| Crystal | Space group | System | Functional | D(E) averaged from about 0.4 eV below to about 0.4 eV above EF [states/eV per atom] |
|---|---|---|---|---|
| TiMoMn4 | F-43m | Sc substituting for Ti, 1 in 4 | SCAN | 1.341 |